When TiO₂(B) is calculated with MACE-MPA-0+D3(BJ) (machine-learned potential), the ΔE vs. anatase is 3.64 meV per atom.